## Ag2CuSn (Pmn2_1)
PET-OMat-S (machine-learned potential) results
bulk modulus: 81 GPa

## MnCoAs (Pmm2)
PET-OMat-S (machine-learned potential) results
bulk modulus: 124 GPa

## CaYAsS (P4/mmm)
SevenNet-l3i5 (machine-learned potential) results
bulk modulus: 62 GPa

## ordered PbTe0.5Se0.5 (P4/mmm)
rev-vdW-DF2 results
bulk modulus: 45 GPa

## ordered Ta0.5Nb0.5Te4 (P422)
PBE results
bulk modulus: 34 GPa

## BiSi2NbO8 (I-4m2)
SevenNet-0 (machine-learned potential) results
bulk modulus: 183 GPa

## TiSiO4 (Cmmm)
rigid-ion Morse (force field) results
bulk modulus: 268 GPa

## ordered KMgSb0.75As0.25 (I4mm)
PBEsol results
bulk modulus: 25 GPa